| Formula | Space group | Method | Result | lab value |
|---|---|---|---|---|
| Cs2MgCl4 | I4/mmm, no. 139 | r2SCAN | density ρ 3.25 g/cm3; signed distance to the hull of all other phases (positive above) -4 meV atom⁻¹; crystal binding energy relative to isolated atoms 3.46 eV/atom | - |
| Ca3ZnMnO6 | R-3c, no. 167 | r2SCAN | density ρ 4.41 g/cm3; signed distance to the hull of all other phases (positive above) -1 meV atom⁻¹; crystal binding energy relative to isolated atoms 5.22 eV/atom | - |
| AgMg2InTe4 | P-42m, no. 111 | r2SCAN | density ρ 4.78 g/cm3; crystal binding energy relative to isolated atoms 2.92 eV/atom | - |
| MnPt4 | R-3m, no. 166 | r2SCAN | density ρ 18.45 g/cm3; signed distance to the hull of all other phases (positive above) 10 meV atom⁻¹; crystal binding energy relative to isolated atoms 5.60 eV/atom; DOS(EF) 0.85 per eV per atom | - |
| Sr3Rh3Zn | Cmcm, no. 63 | r²SCAN+rVV10 | density ρ 6.51 g/cm3; signed distance to the hull of all other phases (positive above) -10 meV atom⁻¹; crystal binding energy relative to isolated atoms 3.89 eV/atom; DOS(EF) 0.41 per eV per atom | - |
| Y6BiTe7I7 | R32, no. 155 | r²SCAN+D4 | density ρ 4.89 g/cm3; signed distance to the hull of all other phases (positive above) 57 meV atom⁻¹ | - |
| Ti8Nb3SbO26 | P2/m, no. 10 | r2SCAN | density ρ 4.12 g/cm3; signed distance to the hull of all other phases (positive above) 30 meV atom⁻¹; crystal binding energy relative to isolated atoms 6.51 eV/atom | - |
| perovskite LaWN3 | - | r2SCAN | density ρ 9.34 g/cm3; signed distance to the hull of all other phases (positive above) -93 meV atom⁻¹; crystal binding energy relative to isolated atoms 6.47 eV/atom | - |
| KB4CN3 | Pmm2, no. 25 | r2SCAN | density ρ 1.87 g/cm3; signed distance to the hull of all other phases (positive above) 1 meV atom⁻¹; crystal binding energy relative to isolated atoms 6.31 eV/atom | - |
| Mg8MoCd7Sn15BAs32 | P1, no. 1 | r²SCAN+rVV10 | density ρ 5.07 g/cm3; signed distance to the hull of all other phases (positive above) 60 meV atom⁻¹; crystal binding energy relative to isolated atoms 3.15 eV/atom; DOS(EF) 0.00 per eV per atom | - |
| Co7Pt | Fm-3m, no. 225 | r2SCAN | density ρ 10.90 g/cm3; signed distance to the hull of all other phases (positive above) 49 meV atom⁻¹; crystal binding energy relative to isolated atoms 4.85 eV/atom; DOS(EF) 0.81 per eV per atom | - |
| Na8SnO6 | R-3, no. 148 | r2SCAN | density ρ 3.50 g/cm3; signed distance to the hull of all other phases (positive above) 51 meV atom⁻¹; crystal binding energy relative to isolated atoms 3.46 eV/atom | - |
| Sr6CuNi4O15 | C2 | r2SCAN | density ρ 5.46 g/cm3; signed distance to the hull of all other phases (positive above) 0 meV atom⁻¹; crystal binding energy relative to isolated atoms 4.96 eV/atom | - |
| CuZn2ScO4 | P-3m1 | r²SCAN+rVV10 | density ρ 5.18 g/cm3; signed distance to the hull of all other phases (positive above) 16 meV atom⁻¹; crystal binding energy relative to isolated atoms 5.03 eV/atom | - |
| MnSiTe3 | P-31c, no. 163 | r2SCAN | density ρ 5.39 g/cm3; signed distance to the hull of all other phases (positive above) 114 meV atom⁻¹; crystal binding energy relative to isolated atoms 3.13 eV/atom; DOS(EF) 0.49 per eV per atom | - |
| Li3NdAs2 | P-3m1 | r2SCAN | density ρ 4.70 g/cm3; signed distance to the hull of all other phases (positive above) -12 meV atom⁻¹ | - |
| Li2O | Fm-3m, no. 225 | r2SCAN | density ρ 2.08 g/cm3; signed distance to the hull of all other phases (positive above) -734 meV atom⁻¹; crystal binding energy relative to isolated atoms 3.98 eV/atom | density = 2.013 g/cm³ (given as specific gravity), cohesive energy = 4.04 eV per atom (antifluorite) |
| Ni2Pt3Hg2 | Cmmm, no. 65 | r2SCAN | density ρ 16.53 g/cm3; signed distance to the hull of all other phases (positive above) 114 meV atom⁻¹; crystal binding energy relative to isolated atoms 3.92 eV/atom; DOS(EF) 0.72 per eV per atom | - |
| Mn4FeGe3 | P-31m, no. 162 | r2SCAN | density ρ 7.39 g/cm3; signed distance to the hull of all other phases (positive above) -6 meV atom⁻¹; crystal binding energy relative to isolated atoms 3.83 eV/atom; DOS(EF) 0.38 per eV per atom | - |
| ScAsO3 | Pnma, no. 62 | r2SCAN | density ρ 4.68 g/cm3; signed distance to the hull of all other phases (positive above) 80 meV atom⁻¹; crystal binding energy relative to isolated atoms 5.57 eV/atom | - |
| Al2CCl2 | R-3m, no. 166 | r²SCAN+rVV10 | density ρ 2.69 g/cm3; signed distance to the hull of all other phases (positive above) 206 meV atom⁻¹; crystal binding energy relative to isolated atoms 4.45 eV/atom | - |
| RhPO4 | C2/m | r2SCAN | density ρ 5.07 g/cm3; signed distance to the hull of all other phases (positive above) 86 meV atom⁻¹; crystal binding energy relative to isolated atoms 5.00 eV/atom | - |
| Ac4Si2PO8Cl | P2_1/m, no. 11 | r²SCAN+rVV10 | density ρ 6.97 g/cm3; signed distance to the hull of all other phases (positive above) 42 meV atom⁻¹; crystal binding energy relative to isolated atoms 6.61 eV/atom | - |
| SrGeF6 | P4_2/m, no. 84 | r2SCAN | density ρ 4.25 g/cm3; signed distance to the hull of all other phases (positive above) 19 meV atom⁻¹ | - |